Computed values

At the r2SCAN shifted to the HSE06 gap level, CsBaPuO4 (space group I4mm) shows a refractive index perpendicular to the c axis at 589 nm of 1.98 and a refractive index for 589 nm light polarised parallel to the c-axis of 2.08.
According to r2SCAN shifted to the HSE06 gap, Tb₅As₂O₁₀Cl (space group C2/m) has a n at 589 nm along the indicatrix axis 5° from the crystallographic c axis of 1.99, a refractive index nb at 589 nm of 2.06 and a RI at 589 nm (almost normal to the bc plane) of 2.07.
According to r2SCAN shifted to the HSE06 gap, the yttrium titanium niobium oxide Y₄Ti₂Nb₂O₁₅ (space group Imm2) has a refractive index for 589 nm light polarised parallel to the a-axis of 2.34, a refractive index nb at 589 nm of 2.27 and a refractive index for 589 nm light polarised parallel to the c-axis of 2.27.
According to r2SCAN+rVV10 shifted to the HSE06 gap, RbPt2S3 (space group P-3m1) has a refractive index perpendicular to the c axis at 589 nm of 3.38 and a refractive index for 589 nm light polarised parallel to the c-axis of 2.49.
According to r2SCAN+rVV10 shifted to the HSE06 gap, the cadmium chloride CdCl₂ (space group R3̄m) has a refractive index perpendicular to the c axis at 589 nm of 1.89 and a refractive index for 589 nm light polarised parallel to the c-axis of 1.85. In the lab, CdCl2 (R-3m) shows a refractive index of 1.714 (at 589 nm, least principal value).
According to r2SCAN shifted to the HSE06 gap, the thallium chromium selenide TlCr₃Se₅ (space group C2/m) has a refractive index nb at 589 nm of 4.05, a n at 589 nm along the indicatrix axis 3° from the crystallographic c axis of 3.95 and a RI at 589 nm (almost normal to the bc plane) of 4.33.
According to r2SCAN shifted to the HSE06 gap, Pd₂As₂O₇ (space group C2/c) has a RI at 589 nm (close to the ab-plane normal) of 2.11, a refractive index nb at 589 nm of 2.12 and a refractive index at 589 nm for light polarized at 4° to a of 2.34.
At the r2SCAN+rVV10 shifted to the HSE06 gap level, K2TaCl4F2 (space group C2/m) shows a refractive index at 589 nm for light polarized at 6° to a of 1.64, a refractive index nb at 589 nm of 1.79 and a RI at 589 nm (close to the ab-plane normal) of 1.79.